A phosphorus dopant on an oxygen site (P_O) in beta-Ga2O3 (C2/m) (+1 charge state, 3-fold coordinated O site, Cs symmetry) was studied in PBEsol at r2SCAN's lattice, where its P–O bond length at the defect equals 1.748 Å.
Within PBEsol at r2SCAN's lattice, the phosphorus–carbon complex (P_Si–C_N) in sinoite (Si2N2O) (C1 geometry, q = +1) is found to have a P–O bond length at the defect of 1.569 Å and a C–P bond length at the defect of 1.726 Å.